| Compound | Case | Method | Remark | Result |
|---|---|---|---|---|
| amorphous InGaZnO4 of low density (4.75 g/cm³) | O atom (bonded to 1 In, 1 Ga and 1 Zn at 1.84 to 2.05 Å) (the higher in coupling of 2 such), defect-free, quenched sample 5 | LAK on r²SCAN geometries | such values missed their lab check; a learned potential made the glass | ¹⁷O NMR quadrupolar coupling parameter C_Q 5.17 MHz |
| amorphous In-Ga-Zn-O (In:Ga:Zn = 1:3:2) | O atom (bonded to 1 Ga and 2 Zn at 1.79 to 2.01 Å), defect-free, quenched sample 1 | r2SCAN meta-GGA | such values missed their lab check; a learned potential made the glass | ¹⁷O NMR quadrupolar coupling parameter C_Q 3.49 MHz; asymmetry parameter η of the electric field gradient tensor 0.89 |